Simulation summary

Formula  System  Method  Remark  Result
non-crystalline Al₂O₃ with an areal fluorine density of 7.2 atoms nm⁻²  tetrakis(ethylmethylamido)hafnium adsorbed, surface cell area 2.22 nm², p = 10 Pa  transition-state theory on rev-vdW-DF2//r²SCAN+rVV10  not checked against measurements; includes a rearrangement of the surface; one patch of a glass that a learned potential made; the slab has a lower form  log10 θeq of the intact molecule at 250 °C, neglecting reactions 0.0
bare Ru(0001)  TiBr4 adsorbed on a full inhibitor layer of butanethiol (bound by BuSH → C4H9S* + ½ H2; 5.7 per nm²), less one molecule per cell,, 1.57 nm² cell, gas at 10 Pa  transition-state theory on r²SCAN+rVV10  not checked against measurements; it binds more strongly between the inhibitors; the adsorbed precursor is ionized, so this holds only at about one per cell; with estimated vibrations  log10 θeq of the intact molecule at 400 °C, neglecting reactions -5.6
Si₀.₅Ge₀.₅(100) carrying OH on the Si and H on the Ge of each dimer, alternately on either side of the row  tricarbonyl(trimethylenemethane)ruthenium adsorbed on a full inhibitor layer of (dimethylamino)trimethylsilane (bound by SiMe3(NMe2) + H* → SiC3H9* + C2H7N; 3.3 per nm²), less one molecule per cell,, surface cell area 1.22 nm², p = 10 Pa  transition-state theory on rev-vdW-DF2//r²SCAN+rVV10  not checked against measurements; one random arrangement of the alloy; with estimated vibrations  log10 θeq of the intact molecule at 250 °C, neglecting reactions -10.0
H-passivated Ge(100)-2×1 with each dimer atom bonded to one H  MoF6 adsorbed, surface cell area 1.28 nm², p = 10 Pa  transition-state theory on rev-vdW-DF2//r²SCAN+rVV10  not checked against measurements; an electron probably moves on adsorption  log10 θeq of the intact molecule at 250 °C, neglecting reactions -5.2
amorphous HfO₂ with 6.7×10¹⁴ OH/cm²  (cyclopentadienyl)tris(dimethylamido)hafnium adsorbed on a full inhibitor layer of 1,2,4-triazole (bound by triazole + OH* → C2H2N3* + H2O; 4.2 per nm²), surface cell area 1.19 nm², p = 10 Pa  transition-state theory on HSE06-D3(BJ)//r²SCAN+rVV10  not checked against measurements; one patch of a glass that a learned potential made; with estimated vibrations  log10 θeq of the intact molecule at 250 °C, neglecting reactions -11.5
bare Mo(110)  MoCl5 adsorbed on a full inhibitor layer of octylphosphonic acid (bound by OctPO3H2 → PC8H18O3* + ½ H2; 5.9 per nm²), less one molecule per cell,, 1.54 nm² cell, gas at 10 Pa  transition-state theory on r²SCAN+rVV10  not checked against measurements; each molecule is taken to wait as the bound ion; the adsorbed precursor is ionized, so this holds only at about one per cell; the reference layer relaxed to a lower form; with estimated vibrations  log10 θeq of the intact molecule at 400 °C, neglecting reactions -1.8
Si-CH₃-terminated amorphous SiO₂ (4.1 groups per nm²)  bis(ethylbenzene)molybdenum adsorbed, surface cell area 1.45 nm², p = 10 Pa  transition-state theory on rev-vdW-DF2//r²SCAN+rVV10  not checked against measurements; one patch of a glass that a learned potential made; the slab may have a lower form  log10 θeq of the intact molecule at 250 °C, neglecting reactions -8.8
amorphous MoO3 with 4.1 OH per nm² (a model of molybdenum's native oxide), carrying the product of O-H* + Ru(EtCp)(dmpd) → O-Ru(EtCp)* + Hdmpd  H2 adsorbed, surface cell area 1.46 nm², p = 10 Pa  transition-state theory on optB88-vdW//r²SCAN+rVV10  not checked against measurements; one patch of a glass that a learned potential made; the precursor's own reaction is doubtful  log10 θeq of the intact molecule at 250 °C, neglecting reactions -6.8
NiSi(010) (bare, space group Pnma, shortest axis b)  tetrakis(dimethylamido)hafnium adsorbed on a full inhibitor layer of butanethiol (bound by BuSH → C4H9S* + H*; 4.4 per nm²), surface cell area 1.13 nm², p = 10 Pa  transition-state theory on rev-vdW-DF2//r²SCAN+rVV10  not checked against measurements; crowded by its periodic images; the slab has a lower form; with estimated vibrations  log10 θeq of the intact molecule at 250 °C, neglecting reactions -9.5
bare Cu(111)  bis(ethylcyclopentadienyl)ruthenium adsorbed on a full inhibitor layer of isopropanol (bound by iPrOH → C3H7O* + ½ H2; 3.4 per nm²), less one molecule per cell,, 1.48 nm² cell, gas at 10 Pa  transition-state theory on r²SCAN+rVV10  not checked against measurements; with estimated vibrations  log10 θeq of the intact molecule at 250 °C, neglecting reactions -5.2
clean CoSi₂(111) terminated by a Si-Co-Si trilayer  tricarbonyl(trimethylenemethane)ruthenium adsorbed on a full inhibitor layer of aniline (bound by aniline → C6H6N* + H*; 3.6 per nm²), surface cell area 1.10 nm², p = 10 Pa  transition-state theory on r²SCAN+rVV10  not checked against measurements; with estimated vibrations  log10 θeq of the intact molecule at 250 °C, neglecting reactions -8.4
clean TiN (100) facet  bis(ethylcyclopentadienyl)ruthenium adsorbed on a full inhibitor layer of iodoethane (bound by EtI → C2H5* + I*; 1.7 per nm²), surface cell area 1.78 nm², p = 10 Pa  transition-state theory on optB88-vdW//r²SCAN+rVV10  not checked against measurements; with estimated vibrations  log10 θeq of the intact molecule at 250 °C, neglecting reactions 0.0